Calculated properties

- TiSi2(111) [Fddd] with a hexagonal Ti(0001) overlayer, fit 3: r2SCAN+rVV10 work per unit area to separate the interface into two free surfaces 3.84 J/m^2, minimum atom–atom distance between film and substrate 2.40 Å, work function of Ti minus that of TiSi2 0.0780 eV
- tetragonal CuInSe2(110) with an orthorhombic La2TiO5(100) overlayer: r2SCAN+rVV10 work per unit area to separate the interface into two free surfaces 1.26 J/m^2, minimum atom–atom distance between film and substrate 1.96 Å, dipole potential step across the interface -0.967 eV
- Fm-3m Cu(100) on Fm-3m ZrN(100): r2SCAN+rVV10 work per unit area to separate the interface into two free surfaces 2.18 J/m^2, minimum atom–atom distance between film and substrate 2.14 Å, work function of Cu minus that of ZrN 2.51 eV
- hexagonal MoS2(0001) with a tetragonal WSi2(101) overlayer: r2SCAN+rVV10 (remark: this method failed a lab check: work of separation) work per unit area to separate the interface into two free surfaces 0.391 J/m^2
- fcc Au(110) with a tetragonal MnPd(001) overlayer, fit 2: r2SCAN+rVV10 work per unit area to separate the interface into two free surfaces 3.32 J/m^2, minimum atom–atom distance between film and substrate 2.65 Å, work function of MnPd minus that of Au -0.657 eV
- Pm-3m Ni3Ge(100) on Fm-3m TaN(100): r2SCAN+rVV10 work per unit area to separate the interface into two free surfaces 3.63 J/m^2, minimum atom–atom distance between film and substrate 2.08 Å, work function of Ni3Ge minus that of TaN 1.86 eV
- cubic InP(110) with a cubic Cu3VS4(110) overlayer: r2SCAN+rVV10 work per unit area to separate the interface into two free surfaces 0.849 J/m^2, minimum atom–atom distance between film and substrate 2.18 Å, dipole potential step across the interface 1.04 eV
- tetragonal Si3Ge(210) [diamond structure (310)] with a rhombohedral RbHoO2(10-11) overlayer: r2SCAN+rVV10 work per unit area to separate the interface into two free surfaces 1.48 J/m^2, minimum atom–atom distance between film and substrate 1.67 Å, dipole potential step across the interface -4.86 eV
- ZrSi2-type HfGe2(010) with an orthorhombic PtGe(001) overlayer: r2SCAN+rVV10 work per unit area to separate the interface into two free surfaces 2.58 J/m^2, minimum atom–atom distance between film and substrate 2.58 Å, work function of PtGe minus that of HfGe2 0.949 eV
- P63mc GaN(10-10) on C2/m As2Te3(100): r2SCAN+rVV10 work per unit area to separate the interface into two free surfaces 0.385 J/m^2, minimum atom–atom distance between film and substrate 2.36 Å, dipole potential step across the interface 0.803 eV
- tetragonal ZnSnP2(110) with a trigonal SrMg2Sb2(0001) overlayer: r2SCAN+rVV10 work per unit area to separate the interface into two free surfaces 0.830 J/m^2, minimum atom–atom distance between film and substrate 2.45 Å, dipole potential step across the interface -1.22 eV
- Fd-3m ZnGa2O4(111) on P63/mmc MoTe2(0001): r2SCAN+rVV10 work per unit area to separate the interface into two free surfaces 0.760 J/m^2, minimum atom–atom distance between film and substrate 2.53 Å, dipole potential step across the interface 0.837 eV
- Mo(110) on TaN(10−10) (tungsten carbide structure): r2SCAN+rVV10 reversible work per unit area to separate the interface into two free surfaces 3.62 J/m^2, work of adhesion (lesser of the work of separation and twice the metal surface energy) 3.62 J/m^2, wetting angle θ 85.8 deg, interfacial distance 1.84 Å
- cubic ScN(100) with a half-Heusler YNiSb(100) overlayer: r2SCAN+rVV10 work per unit area to separate the interface into two free surfaces 1.29 J/m^2, minimum atom–atom distance between film and substrate 1.86 Å, dipole potential step across the interface 0.287 eV
- bcc W(110) with an orthorhombic Cu3Sn(001) overlayer, fit 3: r2SCAN+rVV10 work per unit area to separate the interface into two free surfaces 3.47 J/m^2, minimum atom–atom distance between film and substrate 2.63 Å, work function of Cu3Sn minus that of W -0.314 eV
- Fm-3m Fe3Al(110) on Fd-3m CoAl2O4(110): r2SCAN+rVV10 (remark: this method failed a lab check: work of separation) work per unit area to separate the interface into two free surfaces 1.77 J/m^2
- Li(110) in contact with TiN(110) (rock salt type): r2SCAN+rVV10 reversible work per unit area to separate the interface into two free surfaces 2.55 J/m^2, work of adhesion (lesser of the work of separation and twice the metal surface energy) 1.10 J/m^2, wetting angle θ 0 deg, interfacial distance 1.85 Å
- bcc W(110) with a cubic TiC(100) overlayer: r2SCAN+rVV10 work per unit area to separate the interface into two free surfaces 4.51 J/m^2, minimum atom–atom distance between film and substrate 2.12 Å, work function of TiC minus that of W -0.406 eV
- hexagonal MoS2(0001) with a δ-NbN(100) overlayer: r2SCAN+rVV10 (remark: this method failed a lab check: work of separation) work per unit area to separate the interface into two free surfaces 0.843 J/m^2
- tetragonal CuGaS2(101) with a trigonal BaMg2Bi2(10-11) overlayer: r2SCAN+rVV10 work per unit area to separate the interface into two free surfaces 0.689 J/m^2, minimum atom–atom distance between film and substrate 2.53 Å, dipole potential step across the interface -0.848 eV
- orthorhombic MoP2(021) with a cubic LaPt2(100) overlayer: r2SCAN+rVV10 work per unit area to separate the interface into two free surfaces 2.47 J/m^2, minimum atom–atom distance between film and substrate 2.21 Å, work function of LaPt2 minus that of MoP2 -0.787 eV
- tetragonal AlInP2(100) [zincblende (110)] with a rhombohedral MgAl2Se4(0001) overlayer: r2SCAN+rVV10 work per unit area to separate the interface into two free surfaces 0.192 J/m^2, minimum atom–atom distance between film and substrate 3.45 Å, dipole potential step across the interface -0.163 eV
- R-3m B6As(10-11) on F-43m NbRuSb(110): r2SCAN+rVV10 work per unit area to separate the interface into two free surfaces 2.64 J/m^2, minimum atom–atom distance between film and substrate 2.36 Å, dipole potential step across the interface 1.35 eV
- orthorhombic BiInO3(010) with a fcc Cu(110) overlayer: r2SCAN+rVV10 (remark: this method failed a lab check: work of separation) work per unit area to separate the interface into two free surfaces 1.52 J/m^2
- F-43m ZnS(100) on I4/mmm Tb2O2Te(102), fit 2: r2SCAN+rVV10 work per unit area to separate the interface into two free surfaces 1.01 J/m^2, minimum atom–atom distance between film and substrate 1.97 Å, dipole potential step across the interface 1.18 eV
- hexagonal Ti2GaC(0001) with a hexagonal TaB2(0001) overlayer: r2SCAN+rVV10 work per unit area to separate the interface into two free surfaces 7.55 J/m^2, minimum atom–atom distance between film and substrate 2.36 Å, work function of TaB2 minus that of Ti2GaC 1.49 eV
- orthorhombic Sc2Se3(001) with a half-Heusler TaRuSb(110) overlayer: r2SCAN+rVV10 work per unit area to separate the interface into two free surfaces 1.12 J/m^2, minimum atom–atom distance between film and substrate 2.57 Å, dipole potential step across the interface -0.234 eV
- perovskite YScO3(001) with a tetragonal TaP(101) overlayer: r2SCAN+rVV10 (remark: this method failed a lab check: work of separation) work per unit area to separate the interface into two free surfaces 2.44 J/m^2
- CsCl-type ThTe(100) with a CsCl-type NdCd(100) overlayer, fit 4: r2SCAN+rVV10 work per unit area to separate the interface into two free surfaces 2.78 J/m^2, minimum atom–atom distance between film and substrate 3.41 Å, work function of NdCd minus that of ThTe 0.0496 eV
- trigonal CaMg2Bi2(0001) with an orthorhombic LaRh(010) overlayer: r2SCAN+rVV10 (remark: this method failed a lab check: work of separation) work per unit area to separate the interface into two free surfaces 1.33 J/m^2
- cubic CaO(100) with an orthorhombic PdSi(101) overlayer: r2SCAN+rVV10 (remark: this method failed a lab check: work of separation) work per unit area to separate the interface into two free surfaces 0.973 J/m^2
- Fm-3m LaS(100) on P63/mmc Mg(0001): r2SCAN+rVV10 work per unit area to separate the interface into two free surfaces 0.876 J/m^2, minimum atom–atom distance between film and substrate 2.94 Å, work function of LaS minus that of Mg -1.81 eV